Calculated properties

| compound | symmetry | system | theory | remark | result |
|---|---|---|---|---|---|
| VAl3 | I4/mmm | D022 structure, in tension along [110], other stresses relaxed | DFT (r2SCAN) | - | energy relative to the unstrained structure at 1% tensile strain 1.4 meV/atom; energy relative to the unstrained structure at 2.5% tensile strain 8.1 meV/atom; energy relative to the unstrained structure at 5% tensile strain 30.3 meV/atom; energy relative to the unstrained structure at 7.5% tensile strain 63.3 meV/atom; energy relative to the unstrained structure at 10% tensile strain 104.8 meV/atom; energy relative to the unstrained structure at 12.5% tensile strain 152.3 meV/atom |
| PdSi (palladium monosilicide) | Pnma, no. 62 | free-standing wire, 0.64 nm across and running along [100],, 12-atom Pd6Si6 repeat unit, axial transport at 300 K | PBEsol on rescaled r²SCAN geometries | not checked against measurements | ballistic-limit conductance (chemical potential shift Δμ = -0.2 eV) 2.11 G₀; ballistic-limit conductance (chemical potential shift Δμ = -0.1 eV) 1.93 G₀; ballistic-limit conductance (chemical potential shift Δμ = +0.1 eV) 1.02 G₀; ballistic-limit conductance (chemical potential shift Δμ = +0.2 eV) 1.00 G₀ |
| amorphous In-Ga-Zn oxide (In:Ga:Zn = 2:1:3) | - | O atom (bonded to 1 In and 2 Zn; 3.00 Å from the defect) at an O vacancy (charge 0; the missing O was bonded to 2 In, 1 Ga and 1 Zn; nearest metals In at 1.7 Å, Zn at 1.9 Å, Ga at 2.1 Å, In at 2.7 Å and Zn at 3.7 Å) | DFT (r2SCAN) | not checked against measurements; a learned potential made the glass; with the core hole its sign may differ | O 1s binding energy shift in the initial-state approximation, relative to the O mean in the pristine film -0.18 eV; ΔEB(O 1s, initial state) with respect to the same site in the defect-free cell 0.15 eV |
| Y-doped wurtzite AlN with Y on 16.7% of cation sites, confined to alternate (0001) planes | - | zero stress, Al40Y8N48 supercell, homogeneous polarization switching via the layered hexagonal phase | r²SCAN+rVV10 | not checked against measurements | polarization switching barrier 263.2 meV per formula unit; reaction energy of polarization switching, E_final − E_initial, without dopant rearrangement -0.1 meV per formula unit |
| amorphous In-Ga-Zn oxide (In:Ga:Zn = 3:1:1) | - | O atom (bonded to 2 In and 1 Zn at 1.93 to 2.08 Å), defect-free, quenched sample 7 | DFT (r2SCAN) | such values missed their lab check; a learned potential made the glass | ¹⁷O quadrupole coupling constant (C_Q) 4.69 MHz; asymmetry parameter of the nuclear quadrupole interaction 0.86 |
| tetragonal rutile tin(IV) oxide | - | C atom occupying an O lattice site, net spin moment: 1 μB for charge +3, 0 μB for charge +2 | hybrid DFT (HSE06) | it has rearranged away from the named sites; the same atoms are lower as another defect | charge-state transition level (2+/3+) referenced to the VBM 2.08 eV; charge-state transition level (2+/3+) under the CBM 0.78 eV |
| RuAl (110) surface, no adsorbates | - | etch step CH3F(g) → CH (on 2 Al and 2 Ru) + F (on 1 Al) + 2 H (each on 1 Al and 2 Ru) (CH3F breaking its C-F bond), 1.00 nm² surface cell | r²SCAN+rVV10 | other bonds change too; r2SCAN+rVV10's magnetism here may be an artefact; the saddle may be that of another motion | ZPE correction to the activation energy from the adsorbed state -0.17 eV; zero-point vibrational energy correction to the TS energy, with separated reactants as the zero of energy -0.14 eV |
| F-covered Si0.5Ge0.5(100) surface (2×1, 1 F on each dimer atom) | - | etch step F2(g) → F (on a further Ge and a further Ge) + F (on the site's own Ge), with the surface's Ge-Ge parted (the first reaction of F2 near the Ge-Si back bond of (*Ge)(*Si)GeF2; once the site has reacted with 1 F2), at a site with one Ge that starts bonded to F at 1.72, F at 1.78, Si at 2.40 and Ge at 2.43 Å, 1.22 nm² cell | r²SCAN+rVV10 | one random arrangement of the alloy | outward dipole moment of the cell with the products adsorbed, relative to the unreacted surface -0.11 e Å |
| NH3* → NH2* + H* on Ir(211) already carrying 1.8 × 10¹⁴ CH2CHCH2/cm² | - | surface cell area 1.09 nm² | r²SCAN+rVV10//rev-vdW-DF2 | the same calculation in rev-vdW-DF2 missed its lab check on clean surfaces' barriers; any barrier to entering the layer is left out | ETS − E(gas-phase reactant) -0.28 eV |
| Hf–N bond cleavage in HfF3-NH2 (a cluster model of an oxidized hafnium nitride surface) by OH⁻ in aqueous solution | - | explicit solvation by 3 extra waters, 1 molar etchant, hydrolytic mechanism | ωB97M-V/C-PCM//B3LYP-D4 | this method missed its lab check; the change with temperature is unreliable; the metal has fewer neighbors than in many solids, so may react far more easily than its film; the metal may hold too few waters; ωB97M-V's barriers on metals are below measured ones | log10 of the reaction rate per bond in 1/s from the Eyring equation at 80 °C with 1 M etchant 4.9 |
| one F atom on free-standing monolayer h-BN with a four-atom hole (one N and its three neighbours) | - | where it lands | RPBE-D3(0) on r²SCAN+rVV10 geometries | bonds of the sheet break open | total spin moment Ms 1 μ_B |
| the gas-phase reaction Y(OMe)3 + H2O → Y(OH)(OMe)2 + MeOH | - | - | ωB97M-V//PBE0-D3(BJ) | not checked against measurements | Gibbs energy change on reaction at 298 K and 1 bar -2 kJ/mol; Gibbs energy change on reaction at 500 K and 1 bar -8 kJ/mol; Gibbs energy change on reaction at 700 K and 1 bar -14 kJ/mol |
| bare monoclinic ZrO2(-111) | - | reaction Zr(SCH3)4* + 4 H* (on O) → Zr vacancy holding 4 H + Zr(SCH3)4(g) at a top Zr atom (originally bonded to 6 O), 1.33 nm² cell | rev-vdW-DF2//r²SCAN+rVV10 | not checked against measurements; a state may be metastable | desorption energy (E_des) of the etch product 4.43 eV |
| VSi2 (vanadium disilicide) | P6222, no. 180 | self-supporting film (orientation (10-11), thickness 0.74 nm), 16-layer slab, Si-terminated on both sides, outermost Si–Si interlayer spacing 0.60 Å before relaxation, transport along [1-210] at 300 K | PBEsol on rescaled r²SCAN geometries | not checked against measurements; functionals differ widely on its moments | ballistic conductance per unit width 2.74 G₀/nm; Sharvin conductance per unit area 0.287 ×10¹⁵ S/m²; ratio of ballistic conductance per cross-sectional area to that of the bulk 0.668; electrical conductivity normalized to the bulk value for the same constant relaxation time 0.363 |
| wurtzite GaN | P63mc | Al on Ga's site next to a vacancy of Ga, net spin 3 μB at charge 0 and 2 μB at charge -1 | DD-r²SCAN | the spin is unsure; such values missed their lab check | ΔE_rel at q = 0, initial geometry q = -1 0.55 eV; SHR in charge state 0, from the geometry of charge state -1 13; effective phonon energy at charge 0, 0/-1 configuration coordinate 35 meV; ΔE_rel at q = -1, initial geometry q = 0 0.55 eV; SHR in charge state -1, from the geometry of charge state 0 13; effective phonon energy at charge -1, 0/-1 configuration coordinate 37 meV |
| CH3C(CH3)CH3(ads) → CH3C(CH2)CH3(ads) + H(ads) on Al-terminated NiAl(100) | - | - | rev-vdW-DF2 | not checked against measurements | ΔE of reaction with adsorbates at infinite separation -0.43 eV |
| amorphous Ga2O3 | - | O atom (bonded to 3 Ga; 2.36 Å from the defect) at an O vacancy with one H 2.6 Å away (charge -1; as H on metal; the missing O was bonded to 4 Ga; the metals nearest to the vacant site are Ga at 1.5 Å, Ga at 1.8 Å, Ga at 2.3 Å, Ga at 2.3 Å and Ga at 3.3 Å) | DFT (r2SCAN) | such values missed their lab check; a learned potential made the glass; metals trap two of the electrons | ¹⁷O quadrupole coupling constant (C_Q) 4.34 MHz; asymmetry parameter of the nuclear quadrupole interaction 0.43 |
| surface-fluorinated α-Al2O3(0001), 10.2 F nm⁻² | - | ligand transfer F* + GaCl3 → Cl* + GaFCl2, which hands Cl to a top Al atom (originally bonded to 2 O and 2 F), 1.37 nm² surface cell | r²SCAN+rVV10 | this method missed its lab check on barriers; a higher saddle may lie on the way; the starting site has a lower form | energy barrier from the adsorbed state 0.45 eV; transition-state energy relative to the separated reactants -0.71 eV; reverse activation energy from the adsorbed products 0.21 eV |
| O_i near the interfaces of the HfO2/SiO2/Si(110) stack | - | depth 1.1 Å in a-SiO2 from interface 1, top Si(110) face/SiO2, binds to 2 Si in charge state 0 and to 2 Si in charge state -2 | hybrid DFT (HSE06) | one site in one model; one charge is only metastable; its rebonding leaves an atom further out short of a bond; the defect moves or rebonds away from this site; this method missed its lab check; includes rebonding | configuration-coordinate difference ΔQ between the 0 and -2 charge states 13.1 amu^½ Å |
| o-hafnium(IV) oxide | Pca21, no. 29 | F atom occupying an O lattice site next to a Ti atom occupying a Hf lattice site, charge -1, spin 1, on the O site with 3 Hf at a mean 2.10 Å, about C1 symmetry, nucleus: Ti with 6 O at 2.16 to 2.39 Å and 1 F at 2.20 Å, part of the defect and with the most spin | DD-PBE0 on HSE06 geometries | not checked against measurements; the electron may be partly the host's own | quadrupole coupling constant eQV_zz/h for titanium-47 -24.5 MHz |
| amorphous oxide with a metal composition of In:Ga:Zn = 2:1:2 | - | O atom (neighbours Ga at 1.91 Å (which has 4 O), Zn at 2.02 Å (4 O), Zn at 2.15 Å (4 O), In at 2.18 Å (5 O); 2.38 Å from the defect) at an O vacancy (charge +2; the missing O was bonded to 1 In, 1 Ga and 2 Zn; nearest metals Ga at 2.1 Å, Zn at 2.4 Å, In at 2.6 Å, Zn at 2.8 Å and In at 3.1 Å) | r²SCAN with a full core hole | such values missed their lab check; a learned potential made the glass; includes a lasting rearrangement of the glass | O K-edge absorption onset shift relative to the same atom without the defect 0.36 eV; shift in the center of gravity of the O K-edge absorption relative to the same atom without the defect -0.11 eV |
| BAs (boron monoarsenide) | F-43m, no. 216 | N substituting for As at the B core of a 30° Shockley partial, Burgers vector 1/6⟨112⟩, line along ⟨110⟩, glide plane (111), core structure: glide set, with its core atoms paired along the line, one defect per 13.5 Å of line | DFT (r2SCAN) | this method missed its lab check in Si | defect–dislocation interaction energy, attraction counted as positive, Fermi energy 0.11 eV above the valence band edge 0.73 eV; defect–dislocation interaction energy, attraction counted as positive, Fermi energy 0.7 eV above the valence band edge 0.73 eV |
| gaseous AlCl2(OSiMe3) | - | name: dichloro(trimethylsiloxo)aluminium | binary-encounter-Bethe (BEB) theory on G0W0 levels//ωB97X-D3(BJ) | not checked against measurements | total electron-impact ionization cross section Q_ion(12 eV) 0.243 Å²; total electron-impact ionization cross section Q_ion(15 eV) 2.50 Å²; total electron-impact ionization cross section Q_ion(20 eV) 8.22 Å²; total electron-impact ionization cross section Q_ion(30 eV) 16.0 Å²; total electron-impact ionization cross section Q_ion(50 eV) 22.1 Å²; total electron-impact ionization cross section Q_ion(70 eV) 23.2 Å² |
| Si0.5Ge0.5 grown pseudomorphically on Si(001) | - | Ge atom (bonded to 1 Si at 2.42 Å and 2 Ge at 2.48 to 2.49 Å; 2.0 Å from the defect's centre; 6.1 Å into the Si0.5Ge0.5 from the interface) at a Si vacancy (charge -2; 4.9 Å into the Si0.5Ge0.5 from the interface) in a stack | HSE06 ΔSCF | atoms' shifts narrowly missed their lab check; one small model of the interface | Ge 2p BE shift vs. the same atom without the defect -1.15 eV |
| zinc blende gallium monoarsenide | F-43m, no. 216 | Mg atom occupying a Ga lattice site next to a Se atom occupying an As lattice site, lowest-energy configuration for each charge state | hybrid DFT (HSE06) | - | formation energy relative to the unstrained crystal at -1.5% hydrostatic volume strain, defect charge 0 58 meV; formation energy relative to the unstrained crystal at +1.5% hydrostatic volume strain, defect charge 0 -58 meV; formation energy relative to the unstrained crystal at -2% biaxial strain in the (001) plane, most stable orientation, defect charge 0 78 meV; formation energy relative to the unstrained crystal at +2% biaxial strain in the (001) plane, most stable orientation, defect charge 0 -99 meV; change in defect formation energy at -1% strain under uniaxial stress along [110] for charge state 0, most favorable orientation 17 meV; change in defect formation energy at +1% strain under uniaxial stress along [110] for charge state 0, most favorable orientation -27 meV |
| SiHCl2 adsorbed on Ni/Si-terminated NiSi(111) precovered with 2.6 PF3 per nm² | - | 1.16 nm² cell | optB88-vdW//rev-vdW-DF2 | the same calculation in rev-vdW-DF2 missed its lab check on clean surfaces | energy of formation from HCl(g), SiH4(g) and H2(g) -2.65 eV; change in adsorbate binding energy from the clean surface (positive = weakened, negative = strengthened) 0.10 eV |
| amorphous oxide of In and Ga in the atomic ratio 1:1 | - | O atom (bonded to 1 In and 2 Ga; 3.46 Å from the defect) at an O vacancy holding two H (charge +2; as one H on metal and a hydroxyl; the missing O was bonded to 3 In and 1 Ga; nearest metals In at 2.0 Å, In at 2.2 Å, Ga at 2.4 Å, In at 2.8 Å and In at 3.8 Å) | DFT (r2SCAN) | such values missed their lab check; a learned potential made the glass | ¹⁷O quadrupole coupling constant (C_Q) 4.30 MHz; asymmetry parameter of the nuclear quadrupole interaction 0.50 |
| Ga vacancy with added 3 H near the interface of amorphous SiO2 on amorphous InGaZnO4 | - | within non-crystalline InGaZnO4, 2.6 Å from interface no. 1 | DFT (r2SCAN) | one site in one model; one charge is only metastable; the glass itself may hold the carrier; the passivant doesn't stay bonded at the defect; includes a wider rearrangement of the stack; an unsure charge correction; the same calculation in HSE06 missed its lab check | Fermi level above the amorphous InGaZnO4 VBM at which charge states +5 and +2 have equal formation energy -0.07 eV; Fermi level above the amorphous InGaZnO4 VBM at which charge states +4 and +2 have equal formation energy -0.30 eV |
| O dangling bond (backed by three Hf) with F in place of the O near the interface of amorphous HfO2 on monolayer MoS2 | - | within non-crystalline HfO2, 1.5 Å from interface no. 2 | HSE06+D3(BJ) | one site in one model; not checked against measurements | passivation reaction energy (negative if exothermic) exchanging atoms with F2 molecules and O2 molecules (Fermi level at mid-gap of monolayer MoS2) -2.90 eV |
| La-substituted Pbca HfO2 (antipolar orthorhombic), La/(all cations) = 6.25%, compensating O vacancy site fraction = 1.56% | - | in-plane lattice fixed to the polar phase's (001) plane at +3% biaxial strain, most stable orientation of this phase, one Hf30La2O63 special quasirandom structure | DFT (LDA) | not checked against measurements | energy above the polar Pca2_1 film -29.6 meV per formula unit |
| a-ZrO2 on a-SiO2 | - | Zr atom (bonded to 6 O at 1.95 to 2.46 Å and 1 H at 1.98 Å; bonded to the added H; 1.4 Å into the amorphous ZrO2 from the interface) at interstitial H (charge -1; 3.1 Å into the amorphous ZrO2 from the interface) in a stack | HSE06 ΔSCF | atoms' shifts narrowly missed their lab check; one small model of the interface | Zr 3d BE shift vs. the same atom without the defect -0.65 eV |
| amorphous oxide of In and Ga in the atomic ratio 3:1 | - | In atom (bonded to 5 O; to 6 O without the defect; 2.33 Å from the defect) at an O vacancy (charge +2; the missing O was bonded to 3 In and 1 Ga; nearest metals In at 2.2 Å, Ga at 2.2 Å, In at 2.3 Å, In at 2.5 Å and In at 3.3 Å) | DFT (r2SCAN) | such values missed their lab check, which had only other elements; a learned potential made the glass; the structure isn't a minimum in HSE06; the sign means little, as η is near 1 | ¹¹⁵In NQCC (C_Q) -177 MHz; asymmetry parameter of the nuclear quadrupole interaction 0.97 |